First-principles data

crystal	system	theory	remark	¹⁷O quadrupole coupling constant (C_Q) [MHz]
amorphous InGaZnO₄ generated with a cooling rate of 3 K/ps	O atom (bonded to 3 In; 3.09 Å from the defect) at an O vacancy holding one H (charge +1; as H on metal; the missing O was bonded to 1 In and 2 Ga; nearest metals Ga at 1.5 Å, Ga at 2.0 Å, In at 2.5 Å, In at 3.2 Å and Ga at 3.6 Å)	LAK on r2SCAN geometries	such values missed their lab check; a learned potential made the glass; includes a lasting rearrangement of the glass	3.70